First-principles data

Crystal	Space group	Case	Method	Remark	Specific surface energy [J/m2]	measured
WGeSi(110) surface	I4mm, #107	t_film = 11.5 Å	DFT (PBE)	doubtful: it includes the strain energy of another functional's geometry	1.95	-
tetrataenite (NiFe)	-	(110) face, t_film = 5.3 Å	vdW-DF2	doubtful: it includes the strain energy of another functional's geometry	2.11	-
γ''-FeN(110) surface	-	t_film = 22.1 Å	MACE-MPA-0 (machine-learned potential)	-	0.74	-
low quartz (SiO2)	-	(0001) face, t_film = 5.5 Å	non-SCC DFTB (tight binding)	-	1.60	SiO2 (quartz, P3121): mean surface energy = 0.78 J/m² (powder)
ordered Sc0.6Ga0.4N(001) surface	C2/m, #12	t_film = 4.9 Å	DFT (PBEsol)	-	1.98	-
CdSbS2Cl(001) surface	Pnma, #62	t_film = 19.2 Å	MS2	doubtful: it includes the strain energy of another functional's geometry	0.28	-
HfGeO4	I41/a	(001) surface, 5.2 Å film	DFT (PBEsol)	-	1.11	-
HfMoN2(11-20) surface	P-6m2, #187	t_film = 3.6 Å	DFT (r2SCAN)	doubtful: it includes the strain energy of another functional's geometry	1.62	-
VSiC2(11-20) surface	P3m1, #156	t_film = 6.3 Å	DFT (PBE)	-	2.17	-
Y3Ru(100) surface	Pnma, #62	t_film = 10.8 Å	CHGNet 0.3.0 (machine-learned potential)	-	0.75	-
MgSnN2	P-6m2	(11-20) surface, 7.5 Å film	DFT (LDA)	doubtful: it includes the strain energy of another functional's geometry	1.25	-
InS(010) surface	Pnnm, #58	t_film = 5.3 Å	DFT (PBE)	-	0.64	-
C11b NbSi2	I4/mmm	(001) surface, 12.2 Å film	PW91	-	1.60	-
W2Ni(110) surface	I4/mmm, #139	t_film = 9.0 Å	DFT (PBEsol)	-	3.04	-
Sc2Ni2Sn(100) surface	P4/mbm, #127	t_film = 3.6 Å	DFT (r2SCAN)	doubtful: it includes the strain energy of another functional's geometry	1.55	-
TiPtSi(010) surface	Pnma, #62	t_film = 9.5 Å	DFT (PBEsol)	doubtful: it includes the strain energy of another functional's geometry	2.67	-
CSi7(010) surface	Cm, #8	t_film = 9.1 Å	PET-OMat-S (machine-learned potential)	-	1.17	-
MoPt2-type VNi2(001) surface	-	t_film = 7.5 Å	PET-MAD-S 1.6 (machine-learned potential)	-	2.82	-
ordered Sc0.5Al0.5N(10-10) surface	R-3m, #166	t_film = 5.3 Å	DFT (PBE)	doubtful: it includes the strain energy of another functional's geometry	2.59	-
MnFe2CoNi2	P2/m	(001) surface, 6.1 Å film	PET-OMat-S (machine-learned potential)	-	1.91	-
ordered Ga0.5Al0.5P(11-20) surface	P3m1, #156	t_film = 3.9 Å	DFT (PBE)	-	0.61	-
ZnWO4	P2/c	(001) surface, 4.9 Å film	DFT (LDA)	doubtful: it includes the strain energy of another functional's geometry	1.13	-
Co	Fm-3m	(111) surface, 12.0 Å film	DFT (PBEsol)	-	2.46	Co (Fm-3m): mean surface energy = 2.282 J/m² (high temperature, near melting point)
Ca3MnO4(010) surface	C2/m, #12	t_film = 6.6 Å	PBE+U	doubtful: it includes the strain energy of another functional's geometry	1.57	-
rock-salt TiN	Fm-3m	(001) surface, 8.3 Å film	rev-vdW-DF2	doubtful: it includes the strain energy of another functional's geometry	1.64	-
ordered AlP0.5Sb0.5(11-20) surface	R3m, #160	t_film = 4.1 Å	DFT (PBEsol)	-	0.55	-
Ba2LaSbO6(010) surface	C2/m, #12	t_film = 9.1 Å	MACE-MPA-0 (machine-learned potential)	-	1.23	-
ZrSiC2(11-20) surface	R3m, #160	t_film = 9.9 Å	DFT (PBEsol)	-	1.36	-
δ-Pd2Al3	P-3m1	(0001) surface, 10.4 Å film	DFT (r2SCAN)	doubtful: it includes the strain energy of another functional's geometry	1.57	-
KNaAu2	P4/mmm	(110) surface, 10.7 Å film	PET-OMAD-S (machine-learned potential)	-	0.18	-
ordered Ge0.5Sn0.5O2(100) surface	Cmmm, #65	t_film = 9.8 Å	MACE-MPA-0+D3(BJ) (machine-learned potential)	-	1.37	-
PtAl(110) surface	P4/mmm, #123	t_film = 11.4 Å	SevenNet-l3i5 (machine-learned potential)	-	1.05	-